Computed values

We ran PBEsol on the (110) surface plane of cubic CrIrAl2 (space group Fm-3m, #225) (film 6.4 angstroms in thickness) and found that its density of states within about 0.2 eV of the Fermi level is 0.499 states/eV per atom and its largest spin moment on one atom is 3.171 μB.